| Compound | Space group | Case | measured | Theory | Remark | Result |
|---|---|---|---|---|---|---|
| In5AlGa2PAs7 | Pm | (100)-plane biaxial strain: -3% | - | evGW@r²SCAN | - | calculated Eg^dir 0.895 eV |
| YBrClI | P-1 | +1% uniaxial strain along [010], other dimensions held | - | HSE06+D3(BJ) | - | calculated Eg^dir 3.683 eV; directional harmonic mean hole mass ⟨1/mh*⟩⁻¹ 3.767 mₑ |
| AgNi2IO6 | R3 | - | - | r²SCAN | not the ground state | largest single-site spin moment (m_max) 1.698 μB |
| CSi3 | P-4m2 | - | - | HSE | doubtful: it includes the strain energy of another functional's geometry | ΔHf 0.21 eV atom⁻¹ |
| VCoSi | Pnma | - | - | LAK | - | D(E) averaged from about 0.4 eV below to about 0.4 eV above EF 0.559 states/eV per atom |
| K3Ca2F7 | I4/mmm | - | - | PET-MAD-S 1.6 (machine-learned potential) | - | bulk modulus B 47 GPa |
| Sr4AuZn3 | Pmm2 | - | - | PET-MAD-S 1.6 (machine-learned potential) | - | frequency of the lowest Γ-point optical mode (negative values denote imaginary frequencies) 46.06 cm⁻¹ |
| CsLiWO4 | I-4 | - | - | PBE0 | - | V/N 22.3 A^3/atom |
| K2PtBr6 | P4/mnc | - | K2PtBr6 (Fm-3m): density = 4.54 g/cm³ | GGA-PBEsol | - | cell length a 7.048 Å; length of lattice vector c 10.74 Å; crystallographic density Dx 4.687 g cm⁻³; average nearest-neighbour interatomic distance 2.677 Å; shortest Br nearest-neighbour distance 2.473 Å; longest Br bond length in the first coordination shell 2.475 Å |
| CuMo7 | P4/mmm | - | - | r²SCAN | - | cell length a 4.425 Å; length of lattice vector c 6.266 Å; crystallographic density Dx 9.950 g cm⁻³; average nearest-neighbour interatomic distance 2.702 Å |
| Sc4SnSe3 | Cmmm | -1.5% biaxial strain in the (010) plane | - | GGA-PBEsol | - | calculated electronic band gap 0.00 eV |
| Ba2CaRuSe6 | I4/m | (001)-plane biaxial strain: +1.2% | - | r²SCAN | - | net spin moment 0.00 Bohr magnetons per atom |
| SrLa2Pd9 | R-3m | - | - | PET-MAD-S 1.6 (machine-learned potential) | - | V/N 19.3 A^3/atom |
| Mn4Pd4Pt5 | I4/m | - | - | r²SCAN | - | calculated electronic band gap 0.00 eV |
| HfZrV6Ge4 | Amm2 | same cell size and shape as HfZrTi6Ge4 | - | r²SCAN | - | average nearest-neighbour interatomic distance 2.674 Å; average distance from the V site to its first coordination shell 2.682 Å |
| pseudocubic CdIn2Se4 | - | same cell size and shape as MgIn2Se4 | unstrained CdIn2Se4 (α, P-42m): band gap = 1.55 eV (indirect, photoconductivity) | GGA-PBEsol | - | calculated electronic band gap 0.89 eV |
| Nb3W4Mo | P4/mmm | - | - | SCAN+rVV10 | - | 589 nm reflectivity 58.45 %; refractive index at 589 nm 3.258; k at 589 nm 3.638; refractive index at 193 nm 1.139; k at 193 nm 3.482 |
| ScBN2 | C2/m | ε = +2% along [100], all other strain components zero | - | GGA-PBEsol | - | D(E) averaged from about 0.2 eV below to about 0.2 eV above EF 0.148 states/eV per atom; strain energy Es 4.679 meV atom⁻¹; applied uniaxial stress (σ > 0 for tension) 8.283 GPa |
| AgGaP2SeS5 | P1 | - | - | rev-vdW-DF2 | doubtful | directional harmonic mean hole mass ⟨1/mh*⟩⁻¹ 0.763 mₑ |
| LaPtPd2Ga2 | Cmmm | (010)-plane biaxial strain: -3.6% | - | PET-OMat-S (machine-learned potential) | - | strain energy Es 33.18 meV atom⁻¹; half-trace of the in-plane stress tensor (compression negative) -8.099 GPa |
| PtRu8 | I4/mmm | - | - | MVS | - | D(E) averaged from about 0.2 eV below to about 0.2 eV above EF 1.059 states/eV per atom |
| Li2MgI4 | Cmmm | - | - | LAK | doubtful | directional harmonic mean hole mass ⟨1/mh*⟩⁻¹ 0.807 mₑ |
| V5S8 | C2/m | +0.5% biaxial strain in the (100) plane | - | r²SCAN | - | longest S bond length in the first coordination shell 2.503 Å; ε⊥ (normal to the (100) plane) -0.232 % |
| Cu5Co6Ga | Cmmm | - | - | vdW-DF-cx | - | D(E) averaged from about 0.4 eV below to about 0.4 eV above EF 1.143 states/eV per atom; spin polarization near the Fermi level -70.78 %; largest single-site spin moment (m_max) 1.514 μB |
| La2ScInO6 | P21/c | - | - | GGA-PBEsol | doubtful | directional harmonic mean hole mass ⟨1/mh*⟩⁻¹ 1.403 mₑ |
| SrPb4Te2Se3 | Cm | - | - | r²SCAN | - | V/N 32.2 A^3/atom |
| Au7Ni2Sn2Sb | P-3m1 | at 12 GPa | - | SCAN | - | D(E) averaged from about 0.4 eV below to about 0.4 eV above EF 0.361 states/eV per atom |
| beta-HgS | - | (001) plane strained biaxially by +1.5%, remaining dimensions unchanged | - | MS1 | - | strain energy Es 3.815 meV atom⁻¹; half-trace of the in-plane stress tensor (compression negative) 1.635 GPa |
| Ba3La6CoCu2 | P-31m | ordered, space group P-31m, 67% unlike pairs | - | GGA-PBEsol | - | V/N 36.1 A^3/atom |
| Si2CO6 | C222 | - | - | LDA | doubtful: it includes the strain energy of another functional's geometry | ΔHf -2.35 eV atom⁻¹ |
| Zr3TaC2 | C2/m | - | - | GGA-PBEsol | doubtful: the cells may differ in a second way, such as a distortion that only some of them made, so their differences needn't come from the stated change | ΔE relative to the P-3m1 configuration -29.52 meV atom⁻¹ |
| Cs2Cd2AsBi | P4mm | - | - | PET-OMAD-S (machine-learned potential) | - | G_VRH 12.12 GPa; E_VRH 29.92 GPa; single-crystal elastic constant C11 41.07 GPa; single-crystal elastic constant C12 8.35 GPa; single-crystal elastic constant C13 12.07 GPa; single-crystal elastic constant C33 24.93 GPa |